{"formula": "galena (PbS)", "sg": "Fm-3m", "case": "I substituting for S, 1 in 16", "xc": "PET-MAD-S 1.6 (machine-learned potential)", "substitution energy [eV]": 0.89}